Compound & Space group & System & Functional & Remark & Bulk modulus [GPa] \\
\hline
Hf$_2$MoPt intermetallic & P4/mmm, no. 123 & - & PET-OMAD-S (machine-learned potential) & - & 170 \\
CdGeTeO6 & P312 & - & GGA-PBEsol & - & 131 \\
CrPt2Al & P4/mmm & on the lattice of CrPt2Ga & GGA-PBEsol & - & 192 \\
tantalum chromium aluminum carbide TaCr$_3$Al$_2$C$_2$ & P3m1, no. 156 & - & GGA-PBEsol & - & 198 \\
Co$_4$CuIn$_5$ intermetallic & P4/mmm, no. 123 & - & PET-OMat-S (machine-learned potential) & - & 107 \\
MnIrCoAl intermetallic & P4$_2$22, no. 93 & - & SevenNet-0 (machine-learned potential) & - & 201 \\
MgCu$_2$Ga intermetallic & I-4m2, no. 119 & - & MACE-MPA-0 (machine-learned potential) & - & 83 \\
Ag$_4$Ge$_2$MnNiS$_8$ & Amm2, no. 38 & - & PET-OMat-S (machine-learned potential) & - & 57 \\
indium gallium phosphide InGa$_6$P$_7$ & R3m, no. 160 & - & MACE-MPA-0 (machine-learned potential) & - & 77 \\
hafnium iridium silicide HfIrSi & Pnma, no. 62 & - & MACE-MPA-0 (machine-learned potential) & - & 217 \\
tetragonal Si$_2$Y & - & - & PET-OMat-S (machine-learned potential) & - & 82 \\
AuIn$_3$P$_2$Te$_2$ & P-4m2, no. 115 & - & r²SCAN & - & 57 \\
Sr2AuO2I & R-3m & - & MACE-MPA-0 (machine-learned potential) & - & 40 \\
PtCu$_5$ intermetallic & Cmmm, no. 65 & at p = 5 GPa & SevenNet-l3i5 (machine-learned potential) & - & 207 \\
Cr$_7$Ga$_3$ intermetallic & C2/m, no. 12 & - & MACE-MPA-0 (machine-learned potential) & - & 125 \\
Hf3Pd4Si4 & Immm & - & MACE-MPA-0 (machine-learned potential) & - & 174 \\
Mn$_2$NiAu$_3$ intermetallic & Cmmm, no. 65 & - & PET-OMat-S (machine-learned potential) & - & 135 \\
BaCa$_2$Sn intermetallic & Cmcm, no. 63 & - & MACE-MPA-0 (machine-learned potential) & doubtful: it relaxed to a cell whose proportions differ from the given one's by over 8% & 24 \\
GeO$_4$Sn & Cmmm, no. 65 & - & DFT-LDA & - & 235 \\
titanium molybdenum germanide TiMo$_4$Ge$_3$ & I4/mmm, no. 139 & - & PET-OMat-S (machine-learned potential) & - & 176 \\
Fe$_2$Ga intermetallic & P-3m1, no. 164 & - & PET-OMat-S (machine-learned potential) & - & 132 \\
SrNiGa$_6$ intermetallic & P4/mmm, no. 123 & - & HSE & - & 70 \\
dysprosium molybdenum oxide DyMoO$_4$ & I4$_1$/amd, no. 141 & - & MACE-MPA-0 (machine-learned potential) & - & 118 \\
BFe$_6$Ge$_2$ & P-62m, no. 189 & - & r²SCAN & - & 179 \\
Ag$_2$AuGa$_4$ intermetallic & C2/m, no. 12 & - & GGA-PBEsol & - & 63 \\
Pt$_2$ZnGa$_2$ intermetallic & P-3m1, no. 164 & - & r²SCAN & - & 156 \\
Zr$_2$CdAl intermetallic & P4/mmm, no. 123 & - & SevenNet-l3i5 (machine-learned potential) & - & 91 \\
MgScAlHfO6 & R3 & on the lattice of MgAlGaHfO6 & GGA-PBEsol & - & 230 \\
Cu$_3$Ag intermetallic & Pmmn, no. 59 & - & MACE-MPA-0 (machine-learned potential) & - & 114 \\
Ca$_2$Ni$_3$Ga intermetallic & R-3m, no. 166 & - & GGA-PBEsol & - & 94 \\
Al$_5$As$_3$NSb & Cm, no. 8 & - & PET-OMat-S (machine-learned potential) & - & 65 \\
K2AgF3 & P-3m1 & - & PET-MAD-S 1.6+D3(BJ) (machine-learned potential) & - & 47 \\